compound; space group; case; functional; result
calcium tungsten sulfide CaWS4; I41/a; -; GW (G0W0 from r²SCAN); computed energy band gap 2.1 eV
Cd2CrAl3O8; R-3m; on the lattice of Zn2CrAl3O8; HSE06; magnetization M 0.2 Bohr magnetons per atom
intermetallic BaAg2Pd; Cmcm; -; r2SCAN; average volume per atom 25 Å³ per atom
β′-TaRu; -; under uniaxial strain of +0.75% in the [001] direction; WC; computed energy band gap 0.0 eV